KIr2GaSi (I4mm, tetragonal) by DFT (PBE) -> volume per atom 19.2 Å³/atom
ZrIr5AuAl3 (P4/mmm, tetragonal), metal: Al by DFT (r2SCAN) -> cathodic limit vs. Al 0.52 V, theoretical Al capacity of the first reduction plateau 40 mAh/g, anodic limit vs. Al 0.56 V, specific capacity for aluminum removal in the first oxidation step 30 mAh/g